Computed values

With r2SCAN+rVV10, we obtain for Pa2Os6B in Fm-3m a volume of 15.4 Å³ per atom.